Calculated properties

[DFT-r2SCAN] Ir2ZnAl (space group P4/mmm): E_form = -0.68 eV atom⁻¹